Relaxed structures from a DFT study of a Ga vacancy near the interface of pseudomorphic Al0.25Ga0.75N on GaN(0001)

They can include metastable forms and reference structures, such as a clean host or a free molecule. Learned potentials proposed many of the starting structures, and made any amorphous part.

A periodic cell (Al20Ga139N160, net moment 1 μB), relaxed in r2SCAN:
319
Lattice="12.7344 0 0 0 11.0283 0 0 0 25.7721" pbc="T T T"
N 1.611 4.545 0.645
N 4.753 4.537 0.6
N 0.012 7.31 0.632
N 6.366 7.315 0.648
N 0.003 1.812 0.705
N 3.185 1.794 0.653
N 6.375 1.806 0.715
N 9.557 1.81 0.664
N 7.96 4.567 0.698
N 11.154 4.564 0.694
N 3.177 7.314 0.671
N 9.556 7.327 0.699
N 1.595 10.067 0.716
N 4.774 10.066 0.717
N 7.963 10.078 0.71
N 11.148 10.078 0.705
Ga 1.593 0.883 1.333
Ga 4.78 0.882 1.332
Ga 7.971 0.892 1.338
Ga 11.14 0.892 1.334
Ga 0.01 3.649 1.327
Ga 3.192 3.63 1.312
Ga 9.555 3.644 1.326
Ga 6.357 3.652 1.309
Ga 1.594 6.392 1.303
Ga 4.773 6.383 1.278
Ga 7.956 6.408 1.322
Ga 11.153 6.408 1.318
Ga 0.001 9.141 1.327
Ga 3.185 9.143 1.34
Ga 6.371 9.145 1.332
Ga 9.554 9.162 1.342
N 4.776 6.401 3.249
N 1.595 0.894 3.285
N 4.774 0.895 3.285
N 7.963 0.898 3.291
N 11.144 0.898 3.288
N 3.186 3.648 3.266
N 0.006 3.656 3.279
N 6.362 3.658 3.269
N 9.553 3.653 3.282
N 1.591 6.403 3.263
N 7.959 6.413 3.279
N 11.147 6.413 3.276
N 0 9.16 3.283
N 3.185 9.16 3.291
N 6.369 9.162 3.287
N 9.553 9.169 3.293
Ga 0.003 1.817 3.923
Ga 3.185 1.815 3.924
Ga 6.367 1.821 3.917
Ga 9.553 1.818 3.929
Ga 1.597 4.572 3.918
Ga 4.774 4.573 3.915
Ga 7.957 4.574 3.913
Ga 11.145 4.576 3.918
Ga 0.004 7.325 3.922
Ga 3.187 7.319 3.91
Ga 6.362 7.324 3.915
Ga 9.552 7.33 3.921
Ga 1.592 10.082 3.922
Ga 4.777 10.084 3.923
Ga 7.959 10.087 3.927
Ga 11.146 10.086 3.925
N 0.001 1.827 5.878
N 3.183 1.827 5.878
N 6.366 1.828 5.874
N 9.552 1.827 5.883
N 1.594 4.582 5.873
N 4.774 4.583 5.871
N 7.958 4.582 5.872
N 11.144 4.583 5.875
N 0.002 7.338 5.877
N 3.184 7.336 5.869
N 6.364 7.337 5.872
N 9.551 7.339 5.878
N 1.592 10.097 5.878
N 4.775 10.097 5.878
N 7.958 10.097 5.882
N 11.144 10.097 5.881
Ga 1.592 0.908 6.518
Ga 4.776 0.908 6.517
Ga 7.957 0.909 6.518
Ga 11.143 0.908 6.52
Ga 0.001 3.666 6.518
Ga 3.184 3.665 6.518
Ga 6.366 3.666 6.516
Ga 9.55 3.667 6.516
Ga 1.594 6.421 6.517
Ga 4.774 6.42 6.516
Ga 7.957 6.421 6.514
Ga 11.143 6.422 6.517
Ga 0.001 9.178 6.519
Ga 3.183 9.176 6.515
Ga 6.366 9.177 6.516
Ga 9.551 9.179 6.519
N 1.59 0.919 8.473
N 4.774 0.919 8.472
N 7.956 0.92 8.474
N 11.142 0.919 8.475
N -0.001 3.676 8.475
N 3.182 3.676 8.472
N 6.364 3.676 8.474
N 9.549 3.677 8.472
N 1.591 6.433 8.472
N 4.772 6.432 8.472
N 7.956 6.433 8.47
N 11.142 6.433 8.472
N -0.001 9.19 8.474
N 3.182 9.189 8.474
N 6.364 9.19 8.472
N 9.549 9.19 8.477
Ga 0 1.838 9.116
Ga 3.182 1.839 9.113
Ga 6.364 1.838 9.116
Ga 9.549 1.839 9.113
Ga 1.592 4.596 9.115
Ga 4.772 4.596 9.115
Ga 7.957 4.596 9.114
Ga 11.14 4.596 9.114
Ga -0.001 7.353 9.112
Ga 3.182 7.352 9.116
Ga 6.365 7.353 9.111
Ga 9.549 7.351 9.112
Ga 1.59 10.111 9.116
Ga 4.774 10.111 9.114
Ga 7.955 10.111 9.114
Ga 11.143 10.111 9.115
N -0.001 1.847 11.073
N 6.362 1.847 11.072
N 9.548 1.849 11.067
N 3.18 1.851 11.066
N 1.592 4.608 11.071
N 4.77 4.607 11.071
N 7.957 4.607 11.071
N 11.139 4.607 11.07
N 3.181 7.363 11.072
N 6.363 7.364 11.065
N 9.548 7.36 11.068
N 12.732 7.364 11.066
N 1.588 10.125 11.073
N 4.774 10.125 11.071
N 7.952 10.123 11.07
N 11.143 10.123 11.072
Ga 1.592 0.935 11.72
Ga 4.768 0.934 11.719
Ga 7.956 0.933 11.714
Ga 11.14 0.934 11.716
Ga 3.18 3.687 11.716
Ga 6.362 3.688 11.706
Ga 9.548 3.687 11.713
Ga 12.733 3.688 11.705
Ga 1.588 6.446 11.714
Ga 4.773 6.445 11.715
Ga 7.953 6.446 11.71
Ga 11.141 6.446 11.711
Ga -0.001 9.203 11.713
Ga 3.181 9.205 11.706
Ga 6.362 9.202 11.713
Ga 9.547 9.203 11.699
N 9.546 9.213 13.646
N 1.622 0.966 13.683
N 4.734 0.965 13.68
N 7.983 0.961 13.675
N 11.111 0.963 13.677
N 3.178 3.664 13.675
N 6.358 3.697 13.655
N 9.547 3.663 13.673
N 12.733 3.698 13.653
N 1.557 6.474 13.672
N 4.801 6.471 13.674
N 7.922 6.474 13.669
N 11.17 6.473 13.671
N -0.001 9.181 13.674
N 3.18 9.219 13.655
N 6.358 9.181 13.674
Ga 0 1.865 14.307
Al 3.179 1.871 14.3
Ga 6.358 1.86 14.303
Al 9.546 1.862 14.278
Ga 1.59 4.619 14.298
Ga 4.766 4.617 14.305
Ga 7.952 4.618 14.29
Ga 11.142 4.616 14.294
Ga 3.18 7.379 14.292
Al 6.361 7.377 14.278
Ga 9.545 7.375 14.287
Al 12.731 7.377 14.275
Ga 1.59 10.14 14.301
Ga 4.77 10.142 14.303
Ga 7.954 10.132 14.291
Ga 11.138 10.133 14.289
N 3.177 1.893 16.203
N 9.545 1.867 16.171
N 7.92 4.606 16.244
N 3.179 7.428 16.243
N 6.362 7.389 16.168
N 9.544 7.417 16.242
N 12.727 7.389 16.167
N 7.984 10.121 16.246
N 11.105 10.124 16.244
N 0.005 1.91 16.272
N 6.352 1.9 16.262
N 1.558 4.615 16.252
N 4.79 4.606 16.261
N 11.175 4.604 16.252
N 1.62 10.139 16.262
N 4.737 10.143 16.265
Ga 1.581 6.473 16.849
Ga 7.943 6.467 16.85
Ga 11.142 6.468 16.845
Al 9.544 9.22 16.844
Ga 12.73 9.22 16.847
Ga 1.609 0.969 16.891
Ga 4.747 0.974 16.898
Ga 7.957 0.953 16.855
Ga 11.132 0.955 16.851
Al 0.009 3.72 16.871
Ga 3.164 3.724 16.916
Al 6.357 3.708 16.857
Ga 9.545 3.699 16.85
Ga 4.777 6.47 16.856
Al 3.18 9.228 16.853
Ga 6.358 9.219 16.856
N 6.364 3.702 18.734
N 3.182 9.24 18.742
N 9.546 9.221 18.736
N 7.986 0.968 18.81
N 11.11 0.972 18.808
N 0.014 3.726 18.771
N 9.55 3.667 18.803
N 1.548 6.521 18.79
N 4.805 6.5 18.794
N 7.916 6.484 18.804
N 11.168 6.486 18.799
N 6.353 9.202 18.812
N 12.731 9.203 18.803
N 1.65 1.001 18.872
N 4.695 1.017 18.886
N 3.139 3.733 18.893
Ga 6.366 1.887 19.426
Al 9.547 1.868 19.406
Ga 12.731 1.884 19.408
Ga 7.944 4.619 19.413
Ga 11.142 4.624 19.406
Ga 3.188 7.398 19.395
Al 6.357 7.39 19.412
Ga 9.541 7.385 19.406
Al 12.721 7.4 19.393
Ga 1.6 10.145 19.413
Ga 7.96 10.137 19.414
Ga 11.13 10.138 19.409
Ga 4.757 10.159 19.43
Al 3.162 1.973 19.525
Ga 4.789 4.642 19.488
Ga 1.554 4.708 19.573
N 9.565 1.85 21.295
N 4.966 4.66 21.347
N 3.17 7.39 21.349
N 6.377 7.409 21.295
N 12.72 7.375 21.277
N 0.016 1.892 21.367
N 6.387 1.886 21.38
N 7.984 4.585 21.365
N 11.205 4.583 21.363
N 9.552 7.402 21.361
N 1.629 10.102 21.371
N 4.722 10.14 21.389
N 8 10.111 21.371
N 11.115 10.105 21.369
N 3.161 1.999 21.576
Ga 1.569 6.329 21.829
Al 0.028 3.68 21.95
Al 6.387 3.707 21.944
Ga 4.787 6.417 21.928
Ga 1.546 0.891 22.023
Ga 7.981 0.935 21.974
Ga 11.133 0.931 21.969
Ga 4.815 0.962 22.04
Ga 9.576 3.677 21.968
Ga 7.942 6.446 21.951
Ga 11.149 6.447 21.951
Ga -0.001 9.177 21.965
Al 3.179 9.18 21.972
Ga 6.369 9.209 21.969
Al 9.552 9.196 21.966
N 2.741 3.205 22.295
N 3.134 3.4 23.688
N 0.011 3.647 23.829
N 6.4 3.629 23.846
N 1.565 6.371 23.836
N 8.01 0.914 23.931
N 11.116 0.915 23.925
N 9.567 3.611 23.926
N 4.805 6.416 23.901
N 7.928 6.429 23.915
N 11.175 6.427 23.909
N -0.001 9.104 23.919
N 6.377 9.118 23.926
N 3.183 9.151 23.863
N 9.556 9.17 23.86
N 1.604 0.862 23.956
N 4.776 0.875 23.972
Ga 4.79 4.533 24.374
Al 3.189 1.69 24.549
Ga 0 1.811 24.532
Ga 6.392 1.813 24.541
Al 9.56 1.815 24.539
Ga 1.602 4.533 24.462
Ga 7.968 4.573 24.515
Ga 11.153 4.574 24.512
Al 0.011 7.298 24.497
Ga 3.178 7.302 24.479
Al 6.368 7.314 24.519
Ga 9.552 7.334 24.516
Ga 1.587 10.036 24.543
Ga 4.785 10.042 24.54
Ga 7.968 10.081 24.529
Ga 11.145 10.076 24.525

A periodic cell (Al20Ga139N160, charge +1, net moment 4 μB), relaxed in r2SCAN:
319
Lattice="12.7344 0 0 0 11.0283 0 0 0 25.7721" pbc="T T T"
N 3.183 1.828 0.681
N 6.368 1.839 0.722
N 9.55 1.838 0.67
N 12.732 1.839 0.722
N 1.583 4.598 0.719
N 4.782 4.597 0.718
N 7.958 4.594 0.716
N 11.142 4.594 0.716
N 3.183 7.356 0.72
N 6.368 7.353 0.669
N 9.55 7.354 0.713
N 12.732 7.353 0.669
N 1.591 10.107 0.717
N 4.774 10.107 0.717
N 7.96 10.108 0.715
N 11.139 10.108 0.715
Ga 7.967 0.92 1.35
Ga 11.133 0.92 1.35
Ga 3.183 3.67 1.343
Ga 9.55 3.669 1.349
Ga 7.954 6.437 1.347
Ga 11.145 6.437 1.347
Ga 6.369 9.184 1.349
Ga 12.73 9.184 1.349
Ga 1.589 0.917 1.355
Ga 4.777 0.917 1.355
Ga 6.373 3.674 1.362
Ga 12.727 3.674 1.363
Ga 1.583 6.443 1.351
Ga 4.782 6.443 1.351
Ga 3.183 9.192 1.363
Ga 9.55 9.189 1.358
N 1.592 0.919 3.301
N 4.773 0.919 3.301
N 7.96 0.92 3.299
N 11.139 0.92 3.299
N 3.183 3.674 3.293
N 6.366 3.676 3.306
N 9.55 3.674 3.298
N 12.733 3.676 3.306
N 1.589 6.435 3.298
N 4.776 6.434 3.298
N 7.956 6.434 3.297
N 11.143 6.434 3.297
N 3.182 9.191 3.307
N 6.366 9.188 3.298
N 9.55 9.19 3.304
N 12.733 9.188 3.298
Ga 3.183 1.839 3.943
Ga 6.368 1.837 3.942
Ga 9.55 1.838 3.944
Ga 12.732 1.837 3.942
Ga 1.592 4.595 3.94
Ga 4.773 4.595 3.94
Ga 7.96 4.597 3.94
Ga 11.14 4.596 3.941
Ga 3.183 7.352 3.941
Ga 6.368 7.353 3.944
Ga 9.55 7.352 3.939
Ga 12.732 7.353 3.944
Ga 1.589 10.108 3.942
Ga 4.776 10.108 3.942
Ga 7.958 10.109 3.94
Ga 11.142 10.109 3.94
N -0.001 1.838 5.891
N 3.183 1.839 5.892
N 6.366 1.838 5.891
N 9.55 1.838 5.893
N 1.591 4.595 5.89
N 4.774 4.595 5.89
N 7.958 4.596 5.891
N 11.141 4.596 5.891
N -0.001 7.352 5.892
N 3.183 7.352 5.891
N 6.366 7.352 5.892
N 9.55 7.352 5.89
N 1.591 10.11 5.892
N 4.775 10.11 5.892
N 7.958 10.11 5.891
N 11.142 10.11 5.891
Ga 1.591 0.919 6.53
Ga 4.775 0.919 6.53
Ga 7.958 0.919 6.53
Ga 11.142 0.919 6.53
Ga -0.001 3.677 6.53
Ga 3.183 3.677 6.53
Ga 6.366 3.677 6.53
Ga 9.55 3.677 6.53
Ga 1.591 6.433 6.53
Ga 4.774 6.433 6.53
Ga 7.959 6.433 6.53
Ga 11.141 6.433 6.53
Ga 3.183 9.19 6.53
Ga 6.367 9.191 6.53
Ga 9.55 9.19 6.529
Ga 12.733 9.191 6.53
N 1.591 0.92 8.482
N 4.774 0.92 8.482
N 7.957 0.919 8.482
N 11.142 0.919 8.482
N -0.001 3.677 8.484
N 3.182 3.677 8.482
N 6.366 3.677 8.484
N 9.55 3.677 8.482
N 1.591 6.433 8.482
N 4.774 6.433 8.482
N 7.958 6.434 8.481
N 11.141 6.434 8.481
N -0.001 9.191 8.482
N 3.182 9.191 8.484
N 6.366 9.191 8.482
N 9.55 9.191 8.483
Ga -0.001 1.837 9.119
Ga 3.183 1.839 9.117
Ga 6.366 1.837 9.119
Ga 9.55 1.839 9.116
Ga 1.592 4.596 9.119
Ga 4.773 4.596 9.119
Ga 7.959 4.596 9.118
Ga 11.14 4.596 9.118
Ga -0.001 7.353 9.116
Ga 3.183 7.351 9.119
Ga 6.366 7.353 9.116
Ga 9.55 7.352 9.118
Ga 1.589 10.111 9.118
Ga 4.776 10.111 9.118
Ga 7.957 10.11 9.118
Ga 11.142 10.11 9.118
N -0.001 1.836 11.075
N 3.183 1.839 11.07
N 6.366 1.836 11.075
N 9.55 1.839 11.068
N 1.593 4.597 11.075
N 4.772 4.597 11.075
N 7.96 4.597 11.074
N 11.139 4.597 11.074
N -0.001 7.353 11.069
N 3.183 7.35 11.074
N 6.366 7.353 11.069
N 9.55 7.351 11.073
N 1.588 10.112 11.074
N 4.777 10.112 11.073
N 7.956 10.111 11.073
N 11.143 10.111 11.073
Ga 1.592 0.921 11.709
Ga 4.773 0.921 11.709
Ga 7.96 0.92 11.708
Ga 11.139 0.92 11.708
Ga 3.183 3.675 11.71
Ga 6.366 3.677 11.698
Ga 9.55 3.675 11.709
Ga 12.733 3.677 11.698
Ga 1.589 6.435 11.709
Ga 4.776 6.435 11.709
Ga 7.957 6.435 11.709
Ga 11.143 6.435 11.709
Ga 3.183 9.191 11.696
Ga 6.367 9.189 11.708
Ga 9.55 9.191 11.698
Ga 12.733 9.189 11.708
N 6.366 3.678 13.648
N 12.733 3.678 13.648
N 3.182 9.192 13.645
N 9.55 9.191 13.647
N 1.622 0.938 13.672
N 4.743 0.938 13.672
N 7.99 0.937 13.669
N 11.11 0.937 13.669
N 3.182 3.642 13.673
N 9.55 3.641 13.67
N 1.559 6.452 13.672
N 4.806 6.452 13.672
N 7.928 6.452 13.67
N 11.172 6.452 13.67
N 6.367 9.156 13.67
N 12.732 9.156 13.67
Al 3.183 1.839 14.269
Ga 6.369 1.839 14.277
Al 9.55 1.839 14.269
Ga 12.731 1.839 14.277
Ga 1.59 4.596 14.28
Ga 4.775 4.597 14.28
Ga 7.959 4.597 14.28
Ga 11.14 4.597 14.28
Ga 3.183 7.355 14.278
Al 6.368 7.354 14.268
Ga 9.55 7.354 14.282
Al 12.731 7.354 14.268
Ga 1.59 10.109 14.279
Ga 4.775 10.108 14.279
Ga 7.959 10.11 14.282
Ga 11.14 10.11 14.282
N 3.183 1.84 16.172
N 9.55 1.839 16.166
N 6.37 1.874 16.236
N 12.73 1.874 16.236
N 1.56 4.579 16.246
N 4.805 4.579 16.246
N 7.929 4.579 16.24
N 11.171 4.58 16.24
N 3.183 7.393 16.237
N 6.369 7.354 16.165
N 9.55 7.389 16.243
N 12.731 7.354 16.165
N 1.621 10.091 16.239
N 4.744 10.091 16.239
N 7.99 10.092 16.242
N 11.11 10.092 16.242
Ga 1.589 0.92 16.827
Ga 4.776 0.92 16.827
Ga 7.966 0.922 16.84
Ga 11.133 0.922 16.84
Ga 3.182 3.673 16.827
Al 6.372 3.675 16.828
Ga 9.55 3.669 16.838
Al 12.728 3.675 16.828
Ga 1.584 6.446 16.83
Ga 4.781 6.446 16.83
Ga 7.953 6.437 16.84
Ga 11.146 6.438 16.84
Al 3.182 9.194 16.835
Ga 6.368 9.185 16.839
Al 9.55 9.19 16.837
Ga 12.731 9.185 16.839
N 6.371 3.672 18.722
N 12.728 3.672 18.722
N 3.182 9.197 18.733
N 9.55 9.189 18.733
N 1.616 0.939 18.788
N 4.749 0.938 18.788
N 7.992 0.938 18.802
N 11.108 0.938 18.802
N 3.182 3.643 18.823
N 9.55 3.637 18.8
N 1.56 6.463 18.79
N 4.805 6.463 18.79
N 7.924 6.451 18.803
N 11.175 6.452 18.803
N 6.367 9.154 18.801
N 12.732 9.154 18.801
Al 3.183 1.831 19.348
Ga 6.37 1.845 19.397
Al 9.55 1.838 19.4
Ga 12.73 1.845 19.397
Ga 1.58 4.599 19.362
Ga 4.785 4.599 19.362
Ga 7.955 4.592 19.397
Ga 11.145 4.592 19.397
Ga 3.183 7.365 19.394
Al 6.368 7.355 19.397
Ga 9.55 7.359 19.403
Al 12.732 7.355 19.397
Ga 1.593 10.109 19.398
Ga 4.772 10.109 19.398
Ga 7.965 10.106 19.401
Ga 11.134 10.106 19.401
N 3.183 1.6 21.225
N 9.55 1.837 21.294
N 1.335 4.709 21.285
N 5.031 4.71 21.285
N 6.374 7.362 21.293
N 12.726 7.362 21.293
N 6.375 1.872 21.365
N 12.725 1.872 21.365
N 7.939 4.578 21.362
N 11.161 4.578 21.362
N 3.183 7.406 21.362
N 9.55 7.39 21.365
N 1.616 10.088 21.364
N 4.75 10.088 21.364
N 7.995 10.09 21.363
N 11.104 10.09 21.363
Ga 1.553 0.911 21.997
Ga 4.813 0.912 21.997
Ga 7.976 0.914 21.974
Ga 11.124 0.914 21.974
Al 6.422 3.646 21.995
Al 12.678 3.646 21.995
Ga 9.55 3.662 21.975
Ga 7.956 6.438 21.972
Ga 11.143 6.438 21.972
Ga 1.59 6.492 21.991
Ga 4.775 6.492 21.991
Al 3.183 9.207 21.973
Ga 6.379 9.189 21.975
Al 9.55 9.187 21.972
Ga 12.721 9.189 21.974
N 1.618 0.934 23.936
N 4.747 0.934 23.936
N 7.993 0.939 23.929
N 11.106 0.939 23.929
N 9.55 3.634 23.929
N 6.374 3.67 23.872
N 12.726 3.669 23.872
N 1.555 6.465 23.932
N 4.81 6.466 23.932
N 7.923 6.452 23.927
N 11.176 6.452 23.927
N 3.183 9.193 23.866
N 6.37 9.151 23.928
N 9.55 9.19 23.864
N 12.729 9.151 23.928
N 3.183 3.639 24.168
Al 9.55 1.837 24.549
Ga 1.548 4.618 24.539
Ga 4.818 4.618 24.538
Ga 7.964 4.597 24.544
Ga 11.136 4.597 24.544
Al 6.376 7.359 24.549
Ga 9.55 7.359 24.537
Al 12.724 7.359 24.549
Ga 1.589 10.096 24.543
Ga 4.776 10.096 24.544
Ga 7.966 10.107 24.54
Ga 11.133 10.107 24.54
Al 3.183 1.782 24.564
Ga 6.373 1.838 24.553
Ga 12.727 1.838 24.553
Ga 3.183 7.364 24.55

A periodic cell (Al20Ga139N160, charge +4, net moment 1 μB), relaxed in r2SCAN:
319
Lattice="12.7344 0 0 0 11.0283 0 0 0 25.7721" pbc="T T T"
N 3.206 1.853 0.599
N 1.633 4.575 0.6
N 0.016 1.835 0.71
N 6.389 1.83 0.717
N 9.57 1.833 0.663
N 4.782 4.576 0.655
N 7.976 4.589 0.714
N 11.164 4.592 0.71
N 0.017 7.346 0.661
N 6.378 7.343 0.663
N 9.565 7.348 0.71
N 3.197 7.35 0.711
N 1.611 10.108 0.705
N 4.786 10.102 0.712
N 7.973 10.099 0.71
N 11.157 10.103 0.709
Ga 1.622 0.924 1.345
Ga 4.788 0.919 1.347
Ga 0.024 3.672 1.346
Ga 3.205 3.661 1.336
Ga 1.603 6.425 1.336
Ga 4.798 6.425 1.349
Ga 7.987 0.91 1.364
Ga 11.146 0.914 1.364
Ga 6.386 3.666 1.361
Ga 9.565 3.659 1.366
Ga 7.968 6.433 1.363
Ga 11.157 6.438 1.366
Ga 0.015 9.185 1.363
Ga 3.197 9.192 1.377
Ga 6.383 9.177 1.363
Ga 9.563 9.185 1.372
N 1.612 0.921 3.279
N 4.78 0.919 3.282
N 7.974 0.917 3.298
N 11.155 0.918 3.297
N 0.021 3.679 3.277
N 3.193 3.672 3.267
N 6.375 3.675 3.292
N 9.565 3.671 3.298
N 1.601 6.42 3.27
N 4.787 6.424 3.282
N 7.968 6.432 3.297
N 11.156 6.432 3.296
N 0.014 9.185 3.295
N 3.193 9.185 3.303
N 6.377 9.184 3.297
N 9.563 9.188 3.304
Ga 0.016 1.838 3.939
Ga 3.196 1.838 3.947
Ga 6.377 1.835 3.943
Ga 1.607 4.591 3.945
Ga 4.784 4.591 3.945
Ga 7.97 4.593 3.948
Ga 11.157 4.593 3.945
Ga 0.014 7.347 3.947
Ga 3.194 7.343 3.94
Ga 1.603 10.11 3.948
Ga 4.787 10.108 3.947
Ga 9.563 1.835 3.956
Ga 6.376 7.348 3.951
Ga 9.561 7.35 3.952
Ga 7.969 10.106 3.952
Ga 11.155 10.106 3.952
N 0.01 1.84 5.883
N 3.191 1.841 5.888
N 6.373 1.838 5.887
N 9.559 1.838 5.896
N 1.601 4.595 5.886
N 4.78 4.594 5.886
N 7.966 4.594 5.89
N 11.153 4.594 5.888
N 3.189 7.349 5.884
N 0.011 7.351 5.889
N 6.371 7.35 5.892
N 9.559 7.351 5.894
N 1.599 10.112 5.889
N 4.782 10.111 5.889
N 7.966 10.108 5.893
N 11.151 10.109 5.893
Ga 1.599 0.921 6.534
Ga 4.782 0.92 6.534
Ga 7.965 0.919 6.534
Ga 11.152 0.92 6.534
Ga 0.008 3.676 6.536
Ga 3.19 3.677 6.537
Ga 6.373 3.675 6.534
Ga 9.559 3.677 6.534
Ga 1.6 6.432 6.536
Ga 4.78 6.432 6.535
Ga 7.965 6.433 6.534
Ga 11.151 6.432 6.535
Ga 0.008 9.19 6.534
Ga 3.19 9.19 6.532
Ga 6.373 9.19 6.534
Ga 9.557 9.19 6.537
N 1.595 0.923 8.486
N 4.777 0.922 8.486
N 7.96 0.922 8.485
N 11.147 0.923 8.486
N 0.004 3.679 8.489
N 3.185 3.679 8.488
N 6.368 3.679 8.487
N 9.554 3.68 8.486
N 1.595 6.434 8.488
N 4.776 6.435 8.487
N 7.961 6.436 8.484
N 11.146 6.435 8.487
N 0.003 9.192 8.486
N 3.186 9.191 8.486
N 6.369 9.193 8.485
N 9.553 9.193 8.489
Ga 0.002 1.84 9.122
Ga 3.186 1.841 9.12
Ga 6.369 1.839 9.119
Ga 9.553 1.841 9.116
Ga 1.595 4.599 9.125
Ga 4.776 4.598 9.122
Ga 7.962 4.599 9.118
Ga 11.144 4.598 9.121
Ga 0.003 7.355 9.119
Ga 3.185 7.354 9.122
Ga 6.369 7.355 9.117
Ga 9.552 7.354 9.118
Ga 1.594 10.113 9.118
Ga 4.778 10.112 9.119
Ga 7.959 10.113 9.12
Ga 11.146 10.113 9.118
N 3.183 1.845 11.082
N 6.365 1.84 11.079
N 9.547 1.842 11.075
N 12.733 1.843 11.085
N 1.591 4.602 11.092
N 4.769 4.601 11.087
N 7.957 4.602 11.079
N 11.139 4.6 11.085
N 0 7.358 11.081
N 3.18 7.356 11.087
N 6.365 7.358 11.075
N 9.547 7.354 11.079
N 1.589 10.117 11.079
N 4.776 10.116 11.081
N 7.953 10.116 11.081
N 11.143 10.116 11.079
Ga 1.591 0.924 11.704
Ga 4.775 0.924 11.706
Ga 7.957 0.924 11.707
Ga 11.136 0.925 11.704
Ga 3.181 3.68 11.711
Ga 6.367 3.679 11.693
Ga 9.544 3.678 11.703
Ga 12.73 3.681 11.701
Ga 1.588 6.441 11.711
Ga 4.777 6.441 11.703
Ga 7.953 6.439 11.706
Ga 11.139 6.441 11.702
Ga 3.182 9.2 11.697
Ga 6.364 9.194 11.708
Ga 9.547 9.196 11.693
Ga 12.732 9.198 11.704
N 1.618 0.943 13.678
N 4.742 0.944 13.68
N 7.981 0.944 13.681
N 11.104 0.945 13.678
N 9.538 3.647 13.677
N 3.173 3.651 13.702
N 6.361 3.68 13.655
N 12.727 3.683 13.677
N 1.556 6.46 13.701
N 4.802 6.46 13.678
N 7.918 6.457 13.681
N 11.163 6.461 13.676
N 3.179 9.204 13.662
N 6.359 9.161 13.683
N 9.543 9.198 13.652
N 12.73 9.169 13.678
Al 3.18 1.835 14.255
Ga 6.362 1.845 14.28
Al 9.541 1.845 14.262
Ga 12.728 1.832 14.267
Ga 1.58 4.606 14.271
Ga 4.781 4.608 14.26
Ga 7.948 4.603 14.276
Ga 11.12 4.608 14.261
Ga 3.19 7.369 14.265
Al 6.361 7.361 14.269
Ga 9.538 7.362 14.269
Al 12.716 7.371 14.253
Ga 1.586 10.12 14.278
Ga 4.775 10.121 14.28
Ga 7.951 10.116 14.274
Ga 11.132 10.117 14.27
N 3.18 1.834 16.171
N 9.539 1.846 16.172
N 4.807 4.591 16.245
N 11.141 4.592 16.24
N 6.35 7.357 16.184
N 9.534 7.395 16.244
N 12.708 7.381 16.166
N 7.977 10.096 16.248
N 11.097 10.099 16.246
N 6.356 1.884 16.265
N 12.729 1.865 16.253
N 1.542 4.594 16.326
N 7.907 4.585 16.256
N 3.192 7.41 16.254
N 1.617 10.112 16.264
N 4.742 10.11 16.263
Ga 3.214 3.657 16.747
Ga 1.6 0.938 16.845
Ga 4.768 0.931 16.848
Ga 7.956 0.923 16.828
Ga 11.117 0.923 16.822
Al 6.358 3.682 16.84
Ga 9.522 3.675 16.824
Al 12.668 3.661 16.772
Ga 4.777 6.439 16.837
Ga 7.941 6.445 16.831
Ga 1.573 6.515 16.756
Ga 11.123 6.452 16.819
Al 3.183 9.216 16.832
Ga 6.361 9.19 16.836
Al 9.536 9.196 16.824
Ga 12.72 9.215 16.828
N 12.679 3.676 18.72
N 3.178 9.209 18.742
N 9.54 9.193 18.729
N 7.985 0.935 18.803
N 11.104 0.949 18.8
N 9.521 3.645 18.804
N 3.158 3.663 18.778
N 6.322 3.683 18.769
N 4.78 6.422 18.85
N 1.543 6.5 18.797
N 7.905 6.458 18.806
N 11.162 6.467 18.799
N 6.348 9.147 18.816
N 0.003 9.183 18.809
N 1.654 0.989 18.865
N 4.718 0.974 18.851
Ga 1.553 4.627 18.854
Ga 6.379 1.839 19.397
Al 9.539 1.841 19.385
Ga 12.72 1.841 19.37
Al 3.199 1.921 19.422
Ga 4.727 4.564 19.396
Ga 7.926 4.605 19.385
Ga 11.098 4.618 19.366
Al 6.349 7.344 19.404
Ga 3.183 7.384 19.37
Ga 9.527 7.367 19.388
Al 12.703 7.384 19.37
Ga 1.6 10.137 19.394
Ga 4.77 10.124 19.387
Ga 7.954 10.101 19.39
Ga 11.119 10.114 19.373
N 9.555 1.841 21.288
N 0.002 1.875 21.341
N 11.126 4.601 21.34
N 6.305 7.292 21.304
N 3.188 7.423 21.349
N 12.706 7.385 21.276
N 11.093 10.085 21.345
N 6.412 1.851 21.362
N 7.858 4.579 21.354
N 9.528 7.378 21.357
N 4.75 10.126 21.355
N 7.983 10.061 21.357
N 1.656 10.177 21.371
N 3.31 2.178 21.46
N 4.593 4.315 21.521
Ga 4.881 0.907 22.01
Ga 7.993 0.881 21.977
Ga 11.092 0.876 21.97
Ga 1.594 1.001 22.019
Al 6.397 3.597 22.01
Ga 9.461 3.664 21.966
Ga 4.725 6.424 22.02
Ga 7.932 6.432 21.98
Ga 11.113 6.457 21.984
Ga 6.366 9.159 21.974
Al 9.537 9.17 21.97
Al 3.213 9.268 21.979
Ga 12.719 9.274 21.972
N 3.558 3.456 22.108
Al 12.346 3.483 22.081
Ga 1.566 6.845 22.068
N 3.339 3.548 23.529
N 0.013 3.668 23.836
N 1.644 0.941 23.926
N 4.79 0.908 23.924
N 8.022 0.923 23.921
N 11.131 0.938 23.912
N 6.413 3.647 23.869
N 9.574 3.63 23.909
N 4.815 6.44 23.929
N 7.934 6.441 23.923
N 1.571 6.455 23.897
N 11.185 6.454 23.919
N 0.018 9.149 23.909
N 6.381 9.132 23.917
N 3.197 9.181 23.855
N 9.565 9.184 23.855
Ga 1.578 4.601 24.448
Al 3.231 1.768 24.499
Ga 4.865 4.593 24.509
Ga 7.98 10.093 24.549
Ga 0.013 1.806 24.575
Ga 6.415 1.817 24.571
Al 9.567 1.829 24.556
Ga 7.986 4.594 24.561
Ga 11.125 4.62 24.57
Al 6.394 7.348 24.558
Ga 3.224 7.371 24.577
Ga 9.549 7.362 24.552
Al 12.708 7.366 24.569
Ga 1.611 10.091 24.554
Ga 4.802 10.077 24.56
Ga 11.14 10.098 24.552
